dissociation of adsorbed Si₂H₆ into 2 adsorbed SiH₃ on Mo(110) with 2.9 preadsorbed (CH₃)₃CN per nm², surface cell area 1.75 nm² / harmonic transition-state theory on RPBE//rev-vdW-DF2 (remark: an adsorbed state may be short-lived; the path may rise further; only an estimate, as no saddle converged) / log10(k_rev/s⁻¹) at 300 °C, per site at unit coverages -16.8